DFT (r2SCAN) run on amorphous Ga2O3, O atom (bonded to 3 Ga; 3.64 Å from the defect) at interstitial H (charge -1; as H on metal; nearest metals Ga at 1.5 Å, Ga at 2.4 Å, Ga at 3.1 Å, Ga at 3.2 Å and Ga at 3.3 Å) (remark: such values missed their lab check; a learned potential made the glass; usually not the lowest form at this charge; the sign means little, as η is near 1) finished: ¹⁷O quadrupole coupling constant (C_Q) = -4.75 MHz, quadrupolar asymmetry parameter η_Q = 0.91